{"formula": "Cu3La2Si5", "sg": "Ibam", "xc": "r²SCAN", "formation energy [eV atom⁻¹]": -0.50}
{"formula": "GdRh2Si2", "sg": "I4/mmm", "xc": "r²SCAN", "formation energy [eV atom⁻¹]": -1.17}